Computed values

PuBrF6 [C2/m, no. 12] was studied in r2SCAN+rVV10, where its volume equals 17.2 Å³/atom.

NbPd15Zn4 [P4/mmm, no. 123] was studied in DFT (r2SCAN), where its interband ε2 (3 eV) equals 15 and its interband ε2 (5 eV) equals 5.6.

Within r2SCAN+rVV10, Sr2GeTe4 [Ama2, no. 40] is found to have an electron mass (along c) of 0.27 m_e, an electron mass (along a) of 0.30 m_e and an electron mass (along b) of 0.38 m_e.

Within DFT (r2SCAN), PtInGa [P-62m] is found to have a states at Fermi level with spin-orbit coupling of 0.40 per eV per atom.

The 57Fe Mössbauer effect in Ac2Fe3CoSi4 [P-4m2, no. 115] was studied in DFT (r2SCAN), where its mean isomer shift against α-iron equals 0.18 mm/s.

WFe2Zn [Fm-3m, no. 225] was studied in DFT (r2SCAN), where its permittivity at 633 nm (ε1) equals 4.7 and its permittivity at 633 nm (ε2) equals 26.

CrTiNbO6 [P42nm] was studied in r2SCAN+U, where its mean electron mass equals 1.50 m_e.

Within hybrid DFT (HSE06), LaAsP4 [P2_1/m, no. 11] is found to have a calculated least direct gap of 1.42 eV and a calculated band gap with spin-orbit coupling of 0.64 eV.

K4Ce3TiS8 [R-3m, no. 166] was studied in r2SCAN+rVV10, where its electron mass (in the ab plane) equals 2.4 m_e and its electron mass (along c) equals 2.5 m_e.

Within DFT (r2SCAN), Ti5Ru3 [P4/mmm] is found to have a calculated band gap of 0.00 eV.

TlNpS2F [P2_1/m, no. 11] was studied in r2SCAN+rVV10, where its electron mass (along b) equals 3.3 m_e and its electron mass (along c) equals 24 m_e.

Within r2SCAN shifted to the HSE06 gap, K2TeF6 [P4_2/mnm, no. 136] is found to have a refractive index at 589 nm (across c) of 1.53 and a refractive index at 589 nm (along c) of 1.54.

Within r2SCAN+SOC, CaPbBr4 [P2/m, no. 10] is found to have a valence spin splitting of 0.00 meV, a valence spin splitting coefficient α of 0.00 eV Å, a conduction spin splitting of 0.00 meV and a conduction spin splitting coefficient α of 0.00 eV Å.

AgUBr6 [P-31m, no. 162] was studied in r2SCAN+rVV10, where its mean Bader charge (Ag) equals 0.51 e, its mean Bader charge (U) equals 2.24 e and its mean Bader charge (Br) equals -0.46 e.

Within r2SCAN shifted to the HSE06 gap, Li14P2O3N6 [P-3, no. 147] is found to have a refractive index at 589 nm (across c) of 1.91 and a refractive index at 589 nm (along c) of 1.81.

Within DFT (r2SCAN), CoIr3 [Pmmm] is found to have a volume of 13.5 Å³/atom.